Simulation summary

Crystal, Symmetry, System, Functional, Remark, N↑ − N↓ in the atom's Voronoi cell [electrons]
m-hafnium dioxide, -, "complex formed by a substitutional nitrogen impurity at the oxygen site and interstitial copper (N(O)–Cu(i)), charge +1, spin 1/2, on the O site with 3 Hf at a mean 2.08 Å, about C1 symmetry, nucleus: Hf with 6 O at 2.05 to 2.23 Å and 1 N at 2.14 Å, 2.9 Å from the atom with the most spin", DD-PBE0 on HSE06 geometries, -, -0.004
3C-silicon carbide, "F-43m, No. 216", "substitutional manganese impurity at the silicon site (Mn(Si)), 3C polytype, charge +1, spin 1, about Td symmetry, nucleus: Mn with 4 C at 1.92 Å, part of the defect and with the most spin", PBEsol on HSE06 geometries, may be spin-contaminated, 2.040